BaTa2S6 (C2/m, #12), (100) plane strained biaxially by +2% | HSE06 hybrid DFT | a-axis lattice constant: 11.74 Å | lattice parameter b: 4.809 Å | unit-cell parameter c: 9.592 Å | ρ: 4.614 g/cm^3 | mean nearest-neighbour distance: 2.416 Å | distance from tantalum to the closest atom in its first coordination shell: 2.261 Å